silanol-terminated SiO2(101) in the α-cristobalite structure, αOH = 4.9 OH/nm² (single silanols only), reaction O-Ni(iPr-amd)* + H2 → O-NiH* + HiPr-amd (co-reactant's ligand exchange; following O-H* + Ni(iPr-amd)2 → O-Ni(iPr-amd)* + HiPr-amd; the grafted Ni is bonded to one O and one OH of the surface; iPr-amd = N,N'-diisopropylacetamidinato), 1.63 nm² supercell / ωB97M-V//r²SCAN+rVV10 (remark: r2SCAN+rVV10 missed its lab check on barriers; a spin crossing wasn't calculated; the reference surface isn't in its lowest form; the reference surface relaxed to a lower form; the saddle may be that of another motion; the surface has already gained unpaired spins) / activation energy from the adsorbed state: 1.05 eV